PbFeO(BO3) (space group Pnma) was studied in r²SCAN+U, Reuss's bound at 300 K, where its bulk modulus K equals 56 GPa.